Simulation summary

Crystal; Space group; System; Functional; Average DOS within approximately ±0.2 eV of the Fermi level [states/eV per atom]
BaPtGa; P4/nmm; (100) surface, 11.6 Å film; rev-vdW-DF2; 0.750
NbCuTe2(010) surface; P21/m, monoclinic; d_slab = 3.8 Å; DFT (PBEsol); 0.918
Sr2Pd2Ag(100) surface; P4/mbm, tetragonal; d_slab = 11.1 Å; r2SCAN meta-GGA; 0.381
VPtB(100) surface; Cmcm, orthorhombic; d_slab = 9.3 Å; r2SCAN+SOC; 0.647